Simulation summary

formula, system, functional, remark, standard ΔG at 25 °C [kJ/mol]
"the aqueous conversion of C2H8O7P2 (singlet, closed by a hydrogen bond from an acidic OH to another of its oxygens, protonated at alcohol O and phosphoryl O ×4) to C2H8O7P2 (singlet, protonated at alcohol O and phosphoryl O ×4)", "ligand, in any protonation state: 1-hydroxyethane-1,1-diphosphonate", r²SCAN-D4/SMD//B3LYP-D4 with no outer waters, not checked against measurements, 8.7
"aqueous conversion of [Ni(C2H6O2)(H2O)4]²⁺ (octahedral, triplet, ligand bound by 2 alcohol OH, protonated at coordinated alcohol O ×2) to [Ni(C2H6O2)(H2O)5]²⁺ (octahedral, triplet, ligand bound by 1 alcohol OH, protonated at alcohol O and coordinated alcohol O)", "balanced by liquid water; ligand, in any protonation state: ethylene glycol", LC-ωPBE-D3(BJ)/SMD//B3LYP-D4 with no outer waters, not checked against measurements, 14.6
"aqueous conversion of [Cu(CH5N)(H2O)3]⁺ (roughly seesaw, singlet, ligand bound by 1 amine N) to [Cu(CH5N)(H2O)2]⁺ (T-shaped, singlet, ligand bound by 1 amine N)", "balanced by liquid water; ligand, in any protonation state: methylamine", ωB97M-V/SMD//B3LYP-D4 with no outer waters, not checked against measurements, -9.0
"aqueous conversion of [Ca(C5H7O2)(H2O)5]⁺ (pentagonal bipyramidal, singlet, ligand bound by 2 carbonyl O) to [Ca(C5H7O2)(H2O)4]⁺ (octahedral, singlet, ligand bound by 2 carbonyl O)", "balanced by liquid water; ligand, in any protonation state: acetylacetonate", r²SCAN-D4/SMD//B3LYP-D4 with no outer waters, not checked against measurements, 10.1
"aqueous conversion of [Co(HO2)3(H2O)3]⁻ (octahedral, quartet, ligand bound by 3 O, protonated at O ×3) to [Co(HO2)3(H2O)2]⁻ (trigonal bipyramidal, quartet, ligand bound by 3 O, protonated at O ×3)", "balanced by liquid water; ligand, in any protonation state: peroxide", ωB97M-V/SMD//B3LYP-D4 with no outer waters, not checked against measurements, -11.3
"the aqueous conversion of [Cu(NH2OH)(H2O)3]⁺ (roughly seesaw, singlet, ligand bound by 1 amine N, protonated at O on N) to [Cu(NH2OH)(H2O)2]⁺ (T-shaped, singlet, ligand bound by 1 amine N, protonated at O on N)", "balanced by liquid water; ligand, in any protonation state: hydroxylamine", ωB97M-V/SMD//B3LYP-D4 with no outer waters, not checked against measurements, -5.0
"aqueous conversion of [Zr(C3H2O4)(OH)2(H2O)4] (dodecahedral, singlet, ligand bound by 2 carboxyl O) to [Zr(C3H2O4)(OH)2(H2O)3] (capped trigonal prismatic, singlet, ligand bound by 2 carboxyl O)", "balanced by liquid water; ligand, in any protonation state: malonate", ωB97M-V/SMD//B3LYP-D4 with 12 explicit outer waters and a learned potential's vibrations, not checked against measurements; unsure by about 10 kJ/mol, 19.0
"aqueous conversion of [Ga(OH)3(H2O)2] (trigonal bipyramidal, singlet) to [Ga(OH)3(H2O)] (tetrahedral, singlet)", H₂O(l) used to balance the equation, r²SCAN-D4/SMD//B3LYP-D4 with no outer waters, not checked against measurements, -4.4
"aqueous conversion of [Si(C6H6O7)(OH)2(H2O)] (trigonal bipyramidal, singlet, ligand bound by 1 alcohol O and 1 carboxyl O, protonated at carboxyl O ×2) to [Si(C6H6O7)(OH)2] (tetrahedral, singlet, ligand bound by 1 alcohol O and 1 carboxyl O, protonated at carboxyl O ×2)", "balanced by liquid water; ligand, in any protonation state: citrate", r²SCAN-D4/SMD//B3LYP-D4 with no outer waters, not checked against measurements, -14.8
"aqueous conversion of [Co(C5H8NO2)(H2O)4]⁺ (octahedral, quartet, ligand bound by 1 amine N and 1 carboxyl O) to [Co(C5H8NO2)(H2O)3]⁺ (trigonal bipyramidal, quartet, ligand bound by 1 amine N and 1 carboxyl O)", "balanced by liquid water; ligand, in any protonation state: L-prolinate", PBE0-D3(BJ)/SMD//B3LYP-D4 with no outer waters, not checked against measurements, 12.6
"aqueous conversion of [Ti(C6H4O2)2(H2O)2] (octahedral, singlet, ligand bound by 4 phenolic O) to [Ti(C6H4O2)(C6H5O2)(OH)(H2O)] (octahedral, singlet, ligand bound by 3 phenolic O and 1 phenolic OH, protonated at coordinated phenolic O)", "balanced by liquid water; ligand, in any protonation state: catecholate", ωB97M-V/SMD//B3LYP-D4 with 12 explicit outer waters and a learned potential's vibrations, not checked against measurements; unsure by about 10 kJ/mol, 20.0
"the aqueous conversion of [Fe(CN)5(H2O)]³⁻ (octahedral, singlet, ligand bound by 5 C) to [Fe(CN)5]³⁻ (square pyramidal, singlet, ligand bound by 5 C)", "balanced by liquid water; ligand, in any protonation state: cyanide", ωB97M-V/SMD//B3LYP-D4 with no outer waters, not checked against measurements; a species may have a lower form, 30.0